First-principles data

Crystal & Symmetry & Method & Maximum acousto-optical figure of merit n⁶p²/(ρv³) for longitudinal sound waves [10⁻¹⁵ s³/kg] & Maximum n⁷p²/(ρv) for Brillouin scattering [10⁻⁹ m² s/kg] \\
\hline
Cs2SnP2 & C2/c & r2SCAN+rVV10 & 130.78 & 1053.3 \\